r2SCAN gives the (0001) surface of MgCu3 (R3m) an adsorption energy of whole CO2 in r2SCAN of -0.46 eV.
r2SCAN predicts that the (21$\bar{1}$) surface plane of Pd$_5$PtSnSi$_2$ (Pm, monoclinic) has an adsorption energy of whole CO2 in r2SCAN of -0.15 eV.
r2SCAN predicts that the (20$\bar{1}$) surface plane of Cs$_4$Bi$_2$S (C2/m, monoclinic) has an adsorption energy of whole CO2 in r2SCAN of -0.73 eV.
r2SCAN predicts that the (0001) surface plane of Sc$_2$In$_2$N (R$\bar{3}$m, rhombohedral) has an adsorption energy of whole CO2 in r2SCAN of -0.06 eV.
r2SCAN gives the (11$\bar{2}$0) surface plane of In$_2$Bi (P6$_3$/mmc, hexagonal) an adsorption energy of whole CO2 in r2SCAN of -0.09 eV.